DFT results

AsGaSSe₃ [P1, #1] was studied in PET-OMat-S+D3(BJ) (machine-learned potential), where its volume equals 25 Å³ per atom.

ordered HgS₀.₄Se₀.₂Te₀.₄ [R3m, #160] was studied in PBEsol, where its formation energy equals -0.1 eV per atom.

Within LDA (VWN), CNNb₄ [Cmmm, #65] (using the Hf₄CN cell parameters) is found to have a calculated band gap of 0.0 eV.

InSnTi₆ [P6̄m2, #187] (using the Ti₆InGe cell parameters) was studied in WC, where its calculated band gap equals 0.0 eV.

NiAs-type BaO [P6₃/mmc, #194] (under biaxial strain of -1% in the (101̄0) plane) was studied in vdW-DF2, where its volume equals 22 Å³ per atom.

Within r2SCAN+D4, BO₃PSr₃ [P6₃/mmc, #194] is found to have a static dielectric constant of 12.

Br₄Cs₄FrH [I4/m, #87] was studied in AM05 (remark: doubtful), where its hole mass (harmonic mean over directions) equals 2.603 m_e.

Within MACE-MPA-0 (machine-learned potential), GeV₇ [Pm3̄, #200] is found to have a lowest optical phonon at the zone centre (negative if imaginary) of 108.1 cm⁻¹.